r2SCAN+rVV10 predicts that a Ga atom (in C2H6Ga; bonded to 2 C, and to 3 Pt of the surface) of the adsorbed product of the step GaMe3 → GaMe2* + Me* on adsorbate-free Pt(111) (adsorbate coverage of 0.94 per nm²) (remark: the program warned about the relaxation's electronic state; the product may have lower forms) has a smallest bonded Ga–C distance of 1.98 Å, a distance from Ga to its farthest bonded C neighbor of 1.99 Å, a minimum adsorbate–substrate bond length d(Ga–Pt) of 2.55 Å, a distance from Ga to the farthest surface Pt atom bonded to it of 2.72 Å and a height above the topmost non-hydrogen atom of the adsorbate-free surface of 2.1 Å.